| crystal | symmetry | system | theory | remark | result |
|---|---|---|---|---|---|
| Ba4SrAu5 | P4/mmm, no. 123 | Cd-on-Au substitution (CdAu) (site 1 of 3), 10% Cd doping | rev-vdW-DF2 | - | mean density of states in a window of roughly ±0.4 eV centred on EF 0.740 states/eV per atom |
| Zr3Pd4 | R-3, no. 148 | Pt-on-Pd substitution (PtPd) (site 2 of 3), substituted fraction x = 1/16 | r2SCAN meta-GGA | - | mean density of states in a window of roughly ±0.4 eV centred on EF 0.697 states/eV per atom |
| Ba2Al | I4/mmm, no. 139 | neutral Ba interstitial (Ba_i), 27-atom simulation cell | WC+SOC | - | mean density of states in a window of roughly ±0.4 eV centred on EF 0.991 states/eV per atom |
| CaAuAgIn | F-43m | neutral In vacancy, 32-atom cell | DFT (PBEsol) | - | mean density of states in a window of roughly ±0.4 eV centred on EF 0.367 states/eV per atom |
| YAl4Sn | F-43m | - | optB88-vdW | - | mean density of states in a window of roughly ±0.4 eV centred on EF 0.584 states/eV per atom |
| Nb2CrFe3 | P63/mmc, no. 194 | Hf-on-Nb substitution (HfNb), substituted fraction x = 1/12 | WC | doubtful | mean density of states in a window of roughly ±0.4 eV centred on EF 1.330 states/eV per atom; spin polarization around the Fermi energy -8.51 %; cell spin magnetic moment 21.46 μB; largest on-site spin moment 1.572 μB |
| Au2Ga2Sn | P63/mmc, no. 194 | - | r2SCAN meta-GGA | - | mean density of states in a window of roughly ±0.4 eV centred on EF 0.294 states/eV per atom |
| Sr2Pd3CuZn4 | P-4m2, no. 115 | Al-on-Zn substitution (AlZn) (site 1 of 3), 25% Al doping | AM05 | - | mean density of states in a window of roughly ±0.4 eV centred on EF 0.422 states/eV per atom |
| Be2Hf | P6/mmm, no. 191 | neutral Hf vacancy (VHf), 36-atom simulation cell | r2SCAN meta-GGA | - | mean density of states in a window of roughly ±0.4 eV centred on EF 0.503 states/eV per atom |
| Zr3CAs | Cmcm | - | DFT (PBEsol) | - | mean density of states in a window of roughly ±0.4 eV centred on EF 0.437 states/eV per atom |
| Ta3NbMoS10 | R3m, no. 160 | neutral S vacancy (VS) (site 4 of 10), 45-atom simulation cell | rVV10 | - | mean density of states in a window of roughly ±0.4 eV centred on EF 0.520 states/eV per atom |
| Au3In | Pm-3m, no. 221 | neutral In on the Au site (InAu), 32-atom simulation cell | OFR2 | doubtful | mean density of states in a window of roughly ±0.4 eV centred on EF 0.346 states/eV per atom |
| BaCu3In | I4mm, no. 107 | - | SCAN+rVV10 | - | mean density of states in a window of roughly ±0.4 eV centred on EF 0.444 states/eV per atom |
| IrRhNi2Al4 | P4/mmm, no. 123 | Cu-on-Ni substitution (CuNi), substituted fraction x = 1/8 | BLYP | - | mean density of states in a window of roughly ±0.4 eV centred on EF 0.382 states/eV per atom |
| Ag6Cu5Al | Amm2, no. 38 | - | BEEF-vdW | - | mean density of states in a window of roughly ±0.4 eV centred on EF 0.308 states/eV per atom |
| SrCaIr2Si2 | P4mm, no. 99 | neutral Ca on the Sr site (CaSr), 24-atom simulation cell | DFT-LDA | - | mean density of states in a window of roughly ±0.4 eV centred on EF 0.470 states/eV per atom |
| YCu3P2 | P-3m1 | - | DFT-LDA | - | mean density of states in a window of roughly ±0.4 eV centred on EF 0.108 states/eV per atom |
| Ca2Pd3Au | R-3m | neutral Ca-on-Au antisite, 24-atom cell | LDA (VWN) | - | mean density of states in a window of roughly ±0.4 eV centred on EF 0.424 states/eV per atom |
| Sc3HfAl8 | R3m | Mg substituting for Sc (next to 12 Al, 1 Hf and 3 Sc), 1 in 12 | r²SCAN+SOC | - | mean density of states in a window of roughly ±0.4 eV centred on EF 0.462 states/eV per atom |
| LaZnSi | I41md, no. 109 | - | HISS | - | mean density of states in a window of roughly ±0.4 eV centred on EF 0.478 states/eV per atom |
| MgRu2Ge2 | P4/mbm, no. 127 | - | TM | - | mean density of states in a window of roughly ±0.4 eV centred on EF 0.384 states/eV per atom |
| MgAuCu2 | I4/mmm, no. 139 | - | HSE06 hybrid DFT | - | mean density of states in a window of roughly ±0.4 eV centred on EF 0.244 states/eV per atom; VRH shear modulus G 40.19 GPa; VRH-averaged elastic modulus E 106.8 GPa; C11 135.4 GPa; C12 82.18 GPa; C13 93.40 GPa |
| IrO2 | P42/mnm | - | DFT-LDA | - | mean density of states in a window of roughly ±0.4 eV centred on EF 0.465 states/eV per atom |
| Pt5S4Se3Te3 | P1, no. 1 | neutral Pt vacancy (VPt) (next to 2 S, 2 Se and 2 Te), 30-atom simulation cell | rMS-RPBEl | doubtful: the cell, or its vacuum, may be too small for this result | mean density of states in a window of roughly ±0.4 eV centred on EF 0.220 states/eV per atom |